{"formula": "Fe3Co", "sg": "R-3m", "xc": "DFT (PBE)", "remark": "doubtful", "average DOS within approximately ±0.2 eV of the Fermi level [states/eV per atom]": 1.537, "spin polarisation in the vicinity of the Fermi level [%]": 13.84}
{"formula": "alpha-zirconium monosilicide", "case": "+3.38% shear strain between [010] and [100]", "xc": "DFT-LDA", "average DOS within approximately ±0.2 eV of the Fermi level [states/eV per atom]": 0.264}
{"formula": "cubic perovskite BaMoO3", "sg": "Pm-3m", "case": "-1% biaxial strain in the (110) plane", "xc": "rev-vdW-DF2", "remark": "doubtful: the k-mesh, or the interpolation on it, may be too coarse", "average DOS within approximately ±0.2 eV of the Fermi level [states/eV per atom]": 0.387}
{"formula": "AgGaSSe", "case": "two-dimensional (2D) nanosheet", "xc": "MS2", "average DOS within approximately ±0.2 eV of the Fermi level [states/eV per atom]": 0.721}